{"compound": "monoclinic zirconium dioxide", "space_group": "P21/c", "system": "La-Ga pair (La_Zr–Ga_Zr), charge -1, spin 1/2, about C1 symmetry, nucleus: Zr with 7 O at 2.03 to 2.37 Å, 2.14 Å from the atom with the most spin", "method": "HSE06", "remark": "this charge is never the stable one; the isotropic part is numerically unsure by about 3 MHz; the isotropic part lacks core polarization", "isotropic ⁹¹Zr hyperfine coupling a [MHz]": 14.3}